First-principles data

| crystal | symmetry | system | method | remark | average electron effective mass [m_0] |
|---|---|---|---|---|---|
| pyrite-type SiN2 | - | +2.4% biaxial strain parallel to (001) | DFT (LDA) | - | 0.67 |
| Al2Ge2O7 | C2/c | - | DFT (r2SCAN) | - | 0.40 |
| CH4N2Se | P4/nmm, no. 129 | pressurized to 2 GPa | r2SCAN+D3(BJ) | - | 0.77 |
| C6H8N2O2 | P21/c, no. 14 | (001) plane strained biaxially by +2.4%, remaining dimensions unchanged | r2SCAN+D3(BJ) | doubtful: the cell may not be fully relaxed | 2.70 |
| LiCa2AgCl6 | R3, no. 146 | pressurized to 1 GPa | N12 | - | 0.57 |
| CBrN | I4mm, no. 107 | - | rVV10 | - | 0.68 |
| AgSc2AlO5 | P3m1 | - | rev-vdW-DF2 | - | 0.57 |
| Pb2OF2 | P42/nmc, no. 137 | - | DFT-PBEsol | - | 0.49 |
| GaAl2As3 | P3m1, no. 156 | fixed GaAl2P3 cell | WC | - | 0.30 |
| Si3H12AlN | R3m | - | hybrid DFT (HSE06) | - | 1.14 |
| Ta3NbO10 | Cm | -0.8% biaxial strain in the (001) plane | DFT (r2SCAN) | doubtful | 0.57 |
| Sr2TiPbO6 | R-3, no. 148 | - | hybrid DFT (HSE06) | - | 0.45 |
| Rb2MgPo2 | Ibam, no. 72 | - | N12 | - | 0.17 |
| Ag4TeO4S | P213 | - | DFT (r2SCAN) | - | 0.34 |
| Sr2Te3 | P-1 | - | DFT-PBEsol | - | 0.18 |
| Tl3WO3F3 | R3, no. 146 | pressurized to 4 GPa | BEEF-vdW | - | 0.74 |
| C2H9N4O4As | Cc, no. 9 | - | r2SCAN+D3(BJ) | doubtful | 2.73 |
| CsClF6 | R-3 | - | DFT-PBEsol | doubtful | 2.91 |
| C4H10N2O4 | P212121, no. 19 | -1.5% biaxial strain parallel to (001) | rVV10 | - | 3.44 |
| SiBr4 | C2/c, no. 15 | pressurized to 8 GPa | DFT (LDA) | - | 1.13 |
| AuBiTe | C2/c | - | optB88-vdW | doubtful: the gap is so narrow that the bands may be inverted | 0.15 |
| In2GaSe2S | P3m1, no. 156 | pressurized to 0.5 GPa | HSE06+D3 | - | 0.15 |
| Zn8SSe2Te5 | Pmm2 | - | DFT (r2SCAN) | - | 0.14 |
| CsB3S5 | P1, no. 1 | uniaxial [100] strain of +1.5% | DFT (r2SCAN) | - | 1.12 |